Calculated properties

Calculations on Mg2Ir5BeB2 in P4/mbm, tetragonal with r²SCAN yield a density ρ of 14.15 g/cm^3, an energy relative to competing phases of -40 meV per atom, a cohesive energy per atom of 6.08 eV per atom and a density of states at the Fermi energy of 0.35 per eV per atom.
With r²SCAN, we obtain for SnTa3S6 in P6_3/mcm, hexagonal a density ρ of 6.69 g/cm^3, an energy relative to competing phases of -34 meV per atom, a cohesive energy per atom of 5.62 eV per atom and a density of states at the Fermi energy of 0.25 per eV per atom.
Calculations on La8MgGa7O24 in P-1 with HSE yield a density ρ of 7.02 g/cm^3 and an energy relative to competing phases of 62 meV per atom.
Calculations on La3SbO3 in C2/m, monoclinic with r²SCAN yield a density ρ of 6.26 g/cm^3, an energy relative to competing phases of -12 meV per atom and a cohesive energy per atom of 6.35 eV per atom.
With r²SCAN, we obtain for MgZnSi2P4 in I-4 a density ρ of 2.81 g/cm^3, an energy relative to competing phases of 16 meV per atom and a cohesive energy per atom of 3.71 eV per atom.
With GGA-PBEsol, we obtain for monoclinic SrIrO3 a density ρ of 8.74 g/cm^3, an energy relative to competing phases of 32 meV per atom and a density of states at the Fermi energy of 0.51 per eV per atom.
With GGA-PBEsol, we obtain for L21 Au2ZrIn a density ρ of 13.14 g/cm^3, an energy relative to competing phases of 10 meV per atom and a density of states at the Fermi energy of 0.32 per eV per atom.
With r²SCAN, we obtain for Sc2Pd3Ag3 in P6_3/mmc, hexagonal a density ρ of 9.10 g/cm^3, an energy relative to competing phases of 57 meV per atom, a cohesive energy per atom of 4.15 eV per atom and a density of states at the Fermi energy of 0.47 per eV per atom.
Calculations on Cd3Bi4Sb2 in P-1 with r2SCAN+rVV10 yield a density ρ of 8.94 g/cm^3, an energy relative to competing phases of 108 meV per atom, a cohesive energy per atom of 2.13 eV per atom and a density of states at the Fermi energy of 0.39 per eV per atom.
With r²SCAN, we obtain for ThRuAsN in P4/nmm, tetragonal a density ρ of 9.74 g/cm^3, an energy relative to competing phases of -165 meV per atom, a cohesive energy per atom of 6.32 eV per atom and a density of states at the Fermi energy of 0.25 per eV per atom.
Calculations on chalcopyrite CdSnP2 in I-42d, tetragonal with r2SCAN+rVV10 yield a density ρ of 4.82 g/cm^3, an energy relative to competing phases of -31 meV per atom and a cohesive energy per atom of 3.14 eV per atom. As measured, it has a density of 4.85 g/cm³ (chalcopyrite, 298 K, X-ray).
With r2SCAN+rVV10, we obtain for Be2TeSe in I-42d a density ρ of 4.75 g/cm^3, an energy relative to competing phases of 27 meV per atom and a cohesive energy per atom of 3.92 eV per atom.
Calculations on HgCd2O3 in Immm, orthorhombic with r²SCAN yield a density ρ of 9.72 g/cm^3, an energy relative to competing phases of 76 meV per atom, a cohesive energy per atom of 2.77 eV per atom and a density of states at the Fermi energy of 0.10 per eV per atom.
Calculations on NiIn31Te16S32 in Cm, monoclinic with r2SCAN+rVV10 yield a density ρ of 4.52 g/cm^3, an energy relative to competing phases of 55 meV per atom and a cohesive energy per atom of 3.41 eV per atom.
With r²SCAN, we obtain for Y2W2O7 in R3m, rhombohedral a density ρ of 8.11 g/cm^3, an energy relative to competing phases of 175 meV per atom and a cohesive energy per atom of 6.83 eV per atom.
Calculations on MgNi7C32O32 in R3, rhombohedral (nonmagnetic calculation) with r2SCAN+rVV10 yield a density ρ of 1.94 g/cm^3 and a cohesive energy per atom of 5.80 eV per atom.